Calculated properties

DFT (PBEsol) gives a sheet of MoReS3Se (-0.5% biaxial strain in its plane) an electronic density of states near the Fermi level (within about 0.2 eV) of 0.531 states/eV per atom, a strain-induced change in total energy of 0.549 meV per atom and an average in-plane stress (tensile positive) of -0.644 N/m.